DFT (r2SCAN) gives SrMo2O4(PO4)2 [P21/c] a principal component of the electric field gradient at the strontium site of -4.34 ×10²¹ V/m², a strontium electric field gradient (EFG) asymmetry parameter of 0.64, an absolute value of eQV_zz/h at the strontium nucleus of 32.0 MHz and a Sr NQR frequency ν_NQR (highest line) of 5.16 MHz. r2SCAN+rVV10 gives CsRbMoSe4 [P21/m] a me* of 2.40 m₀. DFT (r2SCAN) gives K3Na2InO4 [P21/c] an E_f of -1.53 eV per atom. DFT (r2SCAN) gives Sc2H4S [R-3m] a DOS at EF of 0.007 per eV per atom. r2SCAN+U+rVV10 gives cesium hexachlorotitanate(III) [C2/c] an elastic constant C44 of 9.6 GPa, an elastic constant C55 of 8.8 GPa, an elastic constant C66 of 8.2 GPa, an elastic constant C15 of 0.2 GPa, an elastic constant C25 of 0.5 GPa and an elastic constant C35 of 1.6 GPa. r2SCAN+rVV10 predicts that C4H12N14O2 [P21/c] has a pressure coefficient of the band gap dE_g/dP of -31.1 meV/GPa, a calculated volume deformation potential of the band gap aV of 0.57 eV and a bulk modulus (K) of 18.3 GPa. DFT (r2SCAN) gives AcAg2 [P6/mmm] a volume per atom of 27.1 Å^3/atom. r2SCAN shifted to the HSE06 gap predicts that wurtzite-stannite copper cadmium germanium sulfide has a long-wavelength limit of the optical refractive index n∞ of 2.64, an optical permittivity ε_opt of 6.95, a n at 589 nm of 2.90, a long-wavelength birefringence of 0.096, an optical birefringence at 589 nm of 0.209 and a direct absorption edge (α = 1 μm⁻¹) of 1.77 eV. hybrid DFT (HSE06) gives ordered GeBr0.5Cl1.5 [C2/m] a calculated smallest direct band-gap energy Eg,dir of 3.43 eV and a calculated band gap including spin-orbit coupling of 3.42 eV. DFT (r2SCAN) predicts that TaNb12Bi3 [Pmmm] has a 6p-projected electron count per Bi site in the occupied bands of 3.3 and a DOS-weighted average of E − EF over occupied Bi 6p states of -4.18 eV. DFT (r2SCAN) predicts that Y4Mg3Mn2 [P2/m] has a logarithmic volume derivative of the magnetic moment of 0.41 and a bulk modulus (K) of 42.9 GPa. DFT (r2SCAN) gives Y2Rh4Cu2B [I4/mmm] a real part ε1 of the complex permittivity for 633 nm light of 3.7 and an imaginary part of the relative permittivity at 633 nm of 21.